compound	system	method	remark	quadrupole coupling C_Q of ¹⁷O [MHz]	field-gradient asymmetry η
amorphous InGaZnO4 (a-InGaZnO4)	O atom (bonded to 3 In at 2.07 to 2.21 Å), no defects, quench #6	r2SCAN	such values missed their lab check; a learned potential made the glass	4.27	0.54